Computed values

| compound | space group | theory | remark | formation energy [eV/atom] |
|---|---|---|---|---|
| NiRhNb | No. 107 | AM05 | doubtful: it includes the strain energy of another functional's geometry | -0.3 |
| Na2HgSiSeTe3 | Cm | r2SCAN | - | -0.6 |
| ZnCaBaSb₂ | No. 36 | LDA | doubtful: it includes the strain energy of another functional's geometry | -0.9 |
| Al₄Zn₃La₂In | No. 115 | HSE06 | - | -0.5 |